DFT (PBEsol) predicts that $\mathrm{W_{Cu}}$ in 3R-copper indium oxide (sublattice concentration 1/7) has a substitution energy of 2.5 eV.
DFT (PBEsol) predicts that the (001) face of pyrite-type lead(IV) oxide (space group #205) (8.1 Å thick film) has an electron affinity of 7.1 eV.
DFT (r2SCAN) predicts that GaAl$_{3}$As$_{2}$PBi (space group #8) has a mean electron effective mass of 0.16 electron masses.
r2SCAN+D3(BJ) gives a 2D sheet of Hg$_{4}$TeSO$_{8}$ (space group #3) (2L) (remark: doubtful) an electron affinity of 6.2 eV.
r2SCAN+SOC gives $\mathrm{V_{Hf}}^{0}$ (3-fold site) in Hf$_{2}$Ti$_{6}$C$_{5}$ (hafnium titanium carbide) (space group #8) (supercell size: 26 atoms) a density of states within about 0.4 eV of the Fermi level of 0.545 states/eV per atom.
DFT (PBEsol) gives ordered Mg$_{0.5}$Hg$_{0.5}$I (space group #166) a hole mass (harmonic mean over directions) of 1.359 m_e, an elastic constant C11 of 28.23 GPa, an elastic constant C12 of 7.22 GPa, an elastic constant C13 of 0.57 GPa and an elastic constant C33 of 8.23 GPa.
DFT (r2SCAN) predicts that Pb substituting for Ag in Ag2IrF6 (space group P-31m) (25% Pb) has a lattice constant a of 5.766 Å, a lattice constant c of 4.726 Å, a mean distance from the doped site to its 6 nearest neighbours of 2.444 Å and a change in volume per atom of 2.875 %.
PBEsol+DMFT gives $\mathrm{In_{Ru}}$ in CaNi$_{2}$RuO$_{6}$ (calcium nickel ruthenium oxide) (space group #146) (sublattice concentration 1/4) a largest lasting moment of a d shell in the paramagnet of 2.437 μB and a largest instantaneous moment of a d shell of 2.742 μB.
r2SCAN+SOC predicts that the (001) face of rubidium permanganate (space group #62) (11.4 Å thick film) (remark: doubtful: it includes the strain energy of another functional's geometry) has a surface energy of 0.1 J/m².
DFT (PBEsol) gives $\mathrm{As_{Si}}$ in Mn5Si3-type Zr$_{5}$Si$_{3}$ (space group #193) (sublattice concentration 1/12) a density of states within about 0.4 eV of the Fermi level of 0.540 states/eV per atom.
DFT (r2SCAN) gives $\mathrm{Mo_{N}}^{0}$ (next to 2 Hf and 3 Mo) in HfMoN$_{2}$ (hafnium molybdenum nitride) (space group #187) (supercell size: 32 atoms) a density of states within about 0.4 eV of the Fermi level of 0.399 states/eV per atom.
PBEsol+SOC gives Np$_{2}$Pd$_{2}$In intermetallic (space group #127) (remark: not the ground state) a density of states within about 0.2 eV of the Fermi level of 2.634 states/eV per atom, a largest spin moment on one atom of 3.228 μB and a largest orbital moment on one atom, in size of 3.418 μB.
DFT (PBEsol) gives the (100) surface of LaBiO3 (space group Pnma) (12.9 Å film) an ionization potential of 5.3 eV.
DFT (r2SCAN) gives Au3Ag2Sn2 (space group C2/m) (remark: doubtful: it includes the strain energy of another functional's geometry) a formation energy of 0.0 eV per atom.
DFT (r2SCAN) predicts that $\mathrm{As_{Sn}}$ in kesterite CZTSe (sublattice concentration 1/5) has a lattice constant a of 5.692 Å, a lattice constant c of 11.36 Å, a mean distance from the doped site to its 4 nearest neighbours of 2.544 Å and a change in volume per atom of -0.432 %.
PBEsol+SOC predicts that a slab model of the (10$\bar{1}$1) surface of Co$_{2}$PtNi$_{2}$ intermetallic (film thickness ~9 Å, plane indexed on the ordered lattice) has a work function of 4.9 eV.
DFT (PBEsol) predicts that the (010) face of CuSnSbSe$_{3}$ (space group #11) (4.0 Å thick film) has an ionization potential of 5.0 eV.
DFT (PBEsol) predicts that the (100) face of Sc$_{2}$MnGe$_{2}$ (scandium manganese germanide) (space group #127) (6.5 Å thick film) (remark: not the ground state) has a density of states within about 0.2 eV of the Fermi level of 0.920 states/eV per atom and a largest spin moment on one atom of 3.380 μB.
DFT (PBEsol) predicts that Hg2Zn3S2Te3 (space group Imm2) has a volume of 27 Å³ per atom.
DFT (PBEsol) predicts that RbTiSe$_{2}$ (rubidium titanium selenide) (space group #15) (remark: without LO-TO splitting) has a highest zone-center phonon frequency of 366 cm⁻¹.
HISS predicts that ScTe (space group P63/mmc) has a theoretical band gap of 0.0 eV.
rev-vdW-DF2 predicts that LaPdZn2Si (space group Imm2) has a density of states within about 0.4 eV of the Fermi level of 0.504 states/eV per atom.
hybrid DFT (HSE06) gives the (100) face of CaAu$_{2}$In$_{2}$ intermetallic (space group #139) (4.3 Å thick film) a work function of 4.0 eV.
DFT (PBEsol) gives RbScTe$_{2}$ (rubidium scandium telluride) (space group #194) a bulk modulus of 32 GPa.
hybrid DFT (HSE06) gives the (101) face of BaLa$_{2}$O$_{2}$ (barium lanthanum oxide) (space group #139) (4.1 Å thick film) (remark: doubtful: this k-mesh is coarse for a metal) an electron affinity of 2.0 eV.
r2SCAN+rVV10 predicts that NiSn intermetallic (space group #191) has a formation energy of -0.2 eV per atom. Experiment gives NiSn (phase not stated) a formation enthalpy of -62.7 kJ/mol (298 K).
PET-OMat-S+D3(BJ) (machine-learned potential) gives $\mathrm{Te_{S}}$ (site 2 of 4) in Hg$_{3}$Zn$_{4}$S$_{7}$ (mercury zinc sulfide) (space group #119) (sublattice concentration 1/14) a substitution energy of 0.9 eV.
DFT (PBEsol) predicts that $\mathrm{In_{Sn}}$ (site 1 of 4) in NiAg$_{11}$Sn$_{4}$ intermetallic (space group #25) (sublattice concentration 1/8) has a substitution energy of -0.1 eV.
DFT (PBEsol) predicts that the (101) face of KGaPo$_{2}$ (space group #140) (8.2 Å thick film) has a surface energy of 0.3 J/m².
DFT (PBEsol) predicts that $\mathrm{Ni_{Co}}$ in Co$_{3}$CuS$_{8}$ (cobalt copper sulfide) (space group #148) (sublattice concentration 1/6) (remark: doubtful) has a net spin moment of the cell of 0.418 μB.
DFT (PBEsol) gives the (100) face of MgSc$_{2}$Pt$_{2}$ intermetallic (space group #127) (14.9 Å thick film) a surface energy of 1.6 J/m².
Stillinger-Weber (force field) predicts that Cd$_{2}$Hg$_{2}$ZnSe$_{5}$ (cadmium mercury zinc selenide) (space group #8) has a volume of 27 Å³ per atom.